ilmenite-type TiSnO<sub>3</sub> by r²SCAN+rVV10 for the defects, against the other code's G0W0 band edges => p-type doping limit above G0W0's valence-band top 0.73 eV, n-type doping limit below G0W0's conduction-band bottom 0.35 eV